Calculated properties

DFT (PBE) predicts that the (110) surface of rock-salt lead(II) selenide (Fm-3m) (13.2 Å film) has a surface formation energy of 0.3 J/m².